Computed values

DFT (LDA) run on Cr₂AlBi (space group #4) finished: volume per atom = 15.4 Å³/atom